First-principles data

| Formula | Space group | System | Functional | Remark | Result |
|---|---|---|---|---|---|
| Ta3W13 | Amm2 | Nb substituting for Ta (next to 2 Ta and 6 W), 1 in 6 | r2SCAN | - | a-axis length 6.376 Å; cell length b 9.021 Å; unit-cell edge length c 9.028 Å; mean dopant-site bond length (CN = 8) 2.773 Å; per-atom volume change ΔV/V0 -0.006 % |
| VRu | - | (110) film, ≈8 Å thick, Ru → Cu substitution at the outermost Ru sites | PBEsol | - | density of states within about 0.2 eV of the Fermi energy 1.128 states/eV per atom; degree of spin polarisation around EF 31.27 %; maximum spin magnetic moment on a single atom 1.711 μB |
| FrCsKNbO4 | I-4 | - | HSE06 | - | cell volume per atom 24 Å^3/atom |
| Ca3Ni2Sn4 | C2/m, No. 12 | antimony-for-tin substitution (SbSn) (9-fold site), sublattice concentration 1/16 | HSE06 | - | ΔE_sub -0.4 eV |
| BeZnS2 (100) | Pna2_1, No. 33 | film 9.3 angstroms in thickness | r2SCAN+D3(BJ) | - | E_vac − E_VBM 6.4 eV |
| Na5PuO6 | C2/m | neutral Pu-on-Na antisite (site 2 of 3), 36-atom cell | DD-r2SCANH | - | calculated widest band gap in the vicinity of the Fermi level 3.680 eV; calculated ε(lowest unoccupied) − ε(highest occupied) 3.680 eV; net μ_spin per cell 10 μB; maximum spin magnetic moment on a single atom 2.911 μB |
| Mo2AsP | P-6m2, No. 187 | neutral molybdenum-on-arsenic antisite (MoAs), 36-atom host supercell, chemical potentials taken from the elemental phases | LDA | doubtful: it includes the strain energy of another functional's geometry | formation enthalpy 3.8 eV |
| MnRe3Al2 | Amm2, No. 38 | - | MACE-MPA-0 (machine-learned potential) | - | polycrystalline shear wave velocity 2.868 km s⁻¹; Debye characteristic temperature from elastic data 396.8 K |